{"compound": "the gas-phase dissociative ionization e⁻ + Ge(SH)2 → Ge(SH)⁺ + SH + 2 e⁻", "method": "ωB97M-V//ωB97X-D3(BJ)", "remark": "not checked against measurements", "thermochemical threshold energy at 0 K [eV]": 10.50}
{"compound": "gas-phase ion-pair formation e⁻ + C5F12 → n-C4F9⁻ + CF3⁺ + e⁻", "system": "parent molecule: perfluoropentane", "method": "B2GP-PLYP-D3(BJ)//ωB97X-D3(BJ)", "remark": "not checked against measurements", "thermochemical threshold energy at 0 K [eV]": 10.79}
{"compound": "ionizing collision of an electron with a free AlHCl molecule producing AlCl + H⁺ + 2e", "method": "B2GP-PLYP-D3(BJ)//ωB97X-D3(BJ)", "remark": "not checked against measurements", "thermochemical threshold energy at 0 K [eV]": 15.05}
{"compound": "the gas-phase dissociative electron attachment e⁻ + RuH2(PF3)4 → RuH(PF3)4 + H⁻", "method": "B2GP-PLYP-D3(BJ)//ωB97X-D3(BJ)", "remark": "not checked against measurements", "thermochemical threshold energy at 0 K [eV]": 2.60}
{"compound": "Ga(OH)2⁺ + H + 2e⁻ channel in electron ionization of gaseous GaH(OH)2", "method": "CCSD(T)//ωB97X-D3(BJ)", "remark": "not checked against measurements", "thermochemical threshold energy at 0 K [eV]": 11.20}
{"compound": "GeH3⁻ formation through loss of neutral NCO in DEA to gaseous GeH3(NCO)", "method": "CCSD(T)//ωB97X-D3(BJ)", "remark": "not checked against measurements", "thermochemical threshold energy at 0 K [eV]": 2.60}
{"compound": "NiCl(C2H4)⁺ + Cl + 2e⁻ channel in electron ionization of gaseous NiCl2(C2H4)", "method": "r²SCAN-D4//ωB97X-D3(BJ)", "remark": "not checked against measurements", "thermochemical threshold energy at 0 K [eV]": 11.38}
{"compound": "gas-phase dissociative ionization e⁻ + RhCp(CO)2 → RhCp(CO) + CO⁺ + 2 e⁻", "method": "PBE0-D3(BJ)//ωB97X-D3(BJ)", "remark": "not checked against measurements; a ground state's spin is unsure", "thermochemical threshold energy at 0 K [eV]": 16.42}
{"compound": "gas-phase dissociative electron attachment e⁻ + MoO(OMe) → Mo(OMe) + O⁻", "method": "CCSD(T)//ωB97X-D3(BJ)", "remark": "not checked against measurements; some of this molecule's thresholds have a large triples correction", "thermochemical threshold energy at 0 K [eV]": 5.50}
{"compound": "RuFCl⁺ + Cl + 2e⁻ channel in electron ionization of gaseous RuFCl2", "method": "PBE0-D3(BJ)//ωB97X-D3(BJ)", "remark": "not checked against measurements", "thermochemical threshold energy at 0 K [eV]": 12.47}
{"compound": "dissociative ionization of gaseous Se(SH) by electron impact yielding Se⁺ + SH + 2 e⁻", "method": "B2GP-PLYP-D3(BJ)//ωB97X-D3(BJ)", "remark": "not checked against measurements", "thermochemical threshold energy at 0 K [eV]": 12.26}
{"compound": "gas-phase dissociative ionization e⁻ + ZnF(acac) → Zn(acac) + F⁺ + 2 e⁻", "system": "acac: acetylacetonato", "method": "ωB97M-V//ωB97X-D3(BJ)", "remark": "not checked against measurements", "thermochemical threshold energy at 0 K [eV]": 22.76}
{"compound": "ionizing collision of an electron with a free InOF molecule producing InO + F⁺ + 2e", "method": "B2GP-PLYP-D3(BJ)//ωB97X-D3(BJ)", "remark": "not checked against measurements", "thermochemical threshold energy at 0 K [eV]": 21.42}
{"compound": "the gas-phase dissociative ionization e⁻ + AsBr → As + Br⁺ + 2 e⁻", "method": "ωB97M-V//ωB97X-D3(BJ)", "remark": "not checked against measurements", "thermochemical threshold energy at 0 K [eV]": 14.28}
{"compound": "gas-phase ion-pair formation e⁻ + Sn(iPr)(NMe2)2 → Sn(NMe2)2⁻ + iPr⁺ + e⁻", "method": "PBE0-D3(BJ)//ωB97X-D3(BJ)", "remark": "not checked against measurements", "thermochemical threshold energy at 0 K [eV]": 7.51}
{"compound": "gas-phase dissociative ionization e⁻ + SnMeF2 → SnMeF⁺ + F + 2 e⁻", "method": "r²SCAN-D4//ωB97X-D3(BJ)", "remark": "not checked against measurements", "thermochemical threshold energy at 0 K [eV]": 12.27}
{"compound": "gas-phase dissociative ionization e⁻ + FeMe2 → FeMe⁺ + CH3 + 2 e⁻", "method": "CCSD(T)//ωB97X-D3(BJ)", "remark": "not checked against measurements", "thermochemical threshold energy at 0 K [eV]": 9.78}
{"compound": "gas-phase dissociative electron attachment e⁻ + WO(OMe)2 → W(OMe)2⁻ + O", "method": "ωB97M-V//ωB97X-D3(BJ)", "remark": "not checked against measurements", "thermochemical threshold energy at 0 K [eV]": 7.23}
{"compound": "gas-phase dissociative electron attachment e⁻ + CH2tBu → CH3C(CH)(CH3)2⁻ + H", "system": "parent molecule: neopentyl radical", "method": "PBE0-D3(BJ)//ωB97X-D3(BJ)", "remark": "not checked against measurements", "thermochemical threshold energy at 0 K [eV]": 3.98}
{"compound": "gas-phase ion-pair formation e⁻ + RuCp(CO) → RuCp⁻ + CO⁺ + e⁻", "method": "B2GP-PLYP-D3(BJ)//ωB97X-D3(BJ)", "remark": "not checked against measurements; a ground state's spin is unsure", "thermochemical threshold energy at 0 K [eV]": 16.11}
{"compound": "the gas-phase ion-pair formation e⁻ + Mo(NtBu)Br2 → Mo(NtBu)Br⁺ + Br⁻ + e⁻", "method": "B2GP-PLYP-D3(BJ)//ωB97X-D3(BJ)", "remark": "not checked against measurements; spin-contaminated", "thermochemical threshold energy at 0 K [eV]": 7.77}
{"compound": "the gas-phase dissociative ionization e⁻ + CrO2F2 → CrO2F⁺ + F + 2 e⁻", "method": "B2GP-PLYP-D3(BJ)//ωB97X-D3(BJ)", "remark": "not checked against measurements", "thermochemical threshold energy at 0 K [eV]": 14.99}
{"compound": "gas-phase dissociative electron attachment e⁻ + As(SiMe3)Cl2 → As(SiMe3)Cl⁻ + Cl", "method": "CCSD(T)//ωB97X-D3(BJ)", "remark": "not checked against measurements", "thermochemical threshold energy at 0 K [eV]": 1.36}
{"compound": "the gas-phase dissociative electron attachment e⁻ + NCl2 → NCl⁻ + Cl", "method": "B2GP-PLYP-D3(BJ)//ωB97X-D3(BJ)", "remark": "not checked against measurements", "thermochemical threshold energy at 0 K [eV]": 1.20}